With HSE06, we obtain for a phosphorus-on-silicon substitution neighboring the hydrogen interstitial in 4H-silicon carbide (4H polytype, charge +1, spin 1/2, on the hexagonal site of Si, about C3v symmetry, nucleus: C with 4 Si at 1.86 to 1.89 Å, 4.36 Å from the atom with the most spin, mean of 3 alike) (remark: this charge is never the stable one) a principal ¹³C hyperfine value (smallest in size) of 14.1 MHz, a principal ¹³C hyperfine value (middle in size) of 14.2 MHz, a principal ¹³C hyperfine value (largest in size) of 20.6 MHz and a core-polarization part of the isotropic ¹³C hyperfine coupling of -2.01 MHz.